Simulation summary

PBE gives BaMg$_2$Bi$_2$ (#164) (under biaxial strain of +3% in the (0001) plane) (remark: without LO-TO splitting) a highest-frequency Γ mode without LO–TO splitting of 216 cm^-1.

PET-MAD-S 1.6 (machine-learned potential) predicts that Nb4AsP3 (C2) (+0.75% biaxial strain in the (010) plane) has a ΔE vs. the undeformed cell of 1.770 meV/atom and a mean in-plane normal stress in the tension-positive convention of 2.270 GPa.